Simulation summary

With OFR2, we obtain for Cu3Se2 in #155 (+3.6% biaxial strain in the (0001) plane, other dimensions held) a density of states within about 0.2 eV of the Fermi level of 0.866 states/eV per atom.

With vdW-DF-C09, we obtain for PtSnMoTe6 in #156 a density of states within about 0.2 eV of the Fermi level of 0.602 states/eV per atom.

With OFR2, we obtain for Hf6CoSe2 in #189 (+1.6% uniaxial strain along [1-100]) a density of states within about 0.2 eV of the Fermi level of 0.521 states/eV per atom.

With LDA, we obtain for ZrIrAs in #129 a density of states within about 0.2 eV of the Fermi level of 0.692 states/eV per atom.

Calculations on NbMo8 in I4/mmm with PBEsol yield a density of states within about 0.2 eV of the Fermi level of 0.565 states/eV per atom, a shear modulus (Hill average) of 121.5 GPa, a Young's modulus (Hill average) of 316.9 GPa, an elastic constant C11 of 481.1 GPa, an elastic constant C12 of 163.7 GPa and an elastic constant C13 of 163.5 GPa.

Calculations on Ir2Co7Ni in #156 (at 20 GPa) with LDA yield a density of states within about 0.2 eV of the Fermi level of 1.125 states/eV per atom, a spin polarisation near the Fermi level of -4.29 % and a largest spin moment on one atom of 1.534 μB.

Calculations on Zr4Nb5 in #164 with r²SCAN yield a density of states within about 0.2 eV of the Fermi level of 1.206 states/eV per atom.

Calculations on Co2Te in #63 with optB86b-vdW yield a density of states within about 0.2 eV of the Fermi level of 0.775 states/eV per atom, a spin polarisation near the Fermi level of 18.05 % and a largest spin moment on one atom of 1.308 μB.

Calculations on Ba2IrO4 in I4/mmm (+2% biaxial strain in the (001) plane) with PBEsol yield a density of states within about 0.2 eV of the Fermi level of 0.581 states/eV per atom, an energy relative to the unstrained cell of 10.27 meV/atom and a mean in-plane stress, positive in tension of 5.439 GPa.

With LDA, we obtain for TiIr4Ge3 in #139 a density of states within about 0.2 eV of the Fermi level of 0.866 states/eV per atom.

Calculations on NiZr4N5 in I4/m with PBEsol+SOC yield a density of states within about 0.2 eV of the Fermi level of 0.462 states/eV per atom, a largest spin moment on one atom of 1.027 μB and a largest orbital moment on one atom, in size of 0.157 μB.

Calculations on Fe3GeO4 in #121 (at 6 GPa) with r²SCAN (remark: not the ground state) yield a density of states within about 0.2 eV of the Fermi level of 0.345 states/eV per atom, a spin polarisation near the Fermi level of -100 % and a largest spin moment on one atom of 3.580 μB.

With SCAN, we obtain for AgAu6In2 in #12 a density of states within about 0.2 eV of the Fermi level of 0.298 states/eV per atom.

Calculations on Zr6PdBi2 in P-62m with r²SCAN-L yield a density of states within about 0.2 eV of the Fermi level of 0.698 states/eV per atom.

Calculations on YZrFeGe2 in #12 with rev-vdW-DF2 yield a density of states within about 0.2 eV of the Fermi level of 0.705 states/eV per atom.

Calculations on Ti4RuAu in #123 with PBEsol yield a density of states within about 0.2 eV of the Fermi level of 0.603 states/eV per atom.